DFT results

r²SCAN gives In at the Σ7 (0001) twist grain boundary in hcp Ru (substituting on the most open Ru site, one solute atom per 1.33 nm²) (remark: this method missed its lab check) a segregation energy ΔE$_{seg}$ from a bulk Ru substitutional site (negative if bound) of -0.78 eV.
r²SCAN predicts that Re at the Ru(0001)/TiN(111) coincidence interface with Ti-terminated TiN (substituting on the most open Ru site, one solute atom per 1.01 nm², matched at 16:13 surface cells, rotated by 13.9°, TiN strained by 0.3% and 0.3%) (remark: not checked against measurements; an idealized interface, with no sites tried inside the TiN) has a segregation energy ΔE$_{seg}$ from a bulk Ru substitutional site (negative if bound) of 0.22 eV.
r²SCAN gives Ni segregated to the coincidence interface between Ru(0001) and O-terminated alpha-quartz SiO$_{2}$(0001) (substituting on the most open Ru site, one solute atom per 0.82 nm², matched at 13:4 surface cells, rotated by 13.9°, SiO2 strained by -0.9% and -0.9%) (remark: not checked against measurements; an idealized interface, with no sites tried inside the SiO2) a segregation energy ΔE$_{seg}$ from a bulk Ru substitutional site (negative if bound) of -0.51 eV.